Computed values

PBEsol ΔSCF on r2SCAN+rVV10 geometries predicts that a surface In atom (bonded to 5 O, and to N of the adsorbate; 1.0 Å below the adsorbate-free surface's top heavy atom; one of 2 alike) beside intact adsorbed Hf(NMe2)4 on uncovered (111) face of In₂O₃ in its bixbyite form (adsorbed at an areal density of 0.56/nm²) (remark: its lab check passed, but had no case like this; its calibration, in a metal, may not carry over) has an In 3d5/2 binding energy (referenced to the vacuum level of the adsorbate-free surface, calibrated to one measured line) of 449.32 eV.